Computed values

crystal, symmetry, method, result
monoclinic intermetallic TiNb3, P2/m, DFT (r2SCAN), "superconducting gap variation across the Fermi surface (r2SCAN, SOC-corrected where applicable) 23 %; defect-free London length λL calculated with r2SCAN, including the spin-orbit correction if any 49 nm; coherence length ξ of the defect-free superconductor from r2SCAN, with any correction for spin-orbit interaction 14 nm; λ × mean-squared phonon energy from r2SCAN (SOC correction included, if any) 352 meV²; logarithmically averaged phonon energy ħω_log 14.0 meV"
calcium-intercalated graphite (CaC6), -, DFT (r2SCAN), "superconducting gap variation across the Fermi surface (r2SCAN, SOC-corrected where applicable) 62 %; defect-free London length λL calculated with r2SCAN, including the spin-orbit correction if any 44 nm; coherence length ξ of the defect-free superconductor from r2SCAN, with any correction for spin-orbit interaction 47 nm; λ × mean-squared phonon energy from r2SCAN (SOC correction included, if any) 4554 meV²; logarithmic average phonon frequency ω_log in r2SCAN, including any spin-orbit correction 31.8 meV"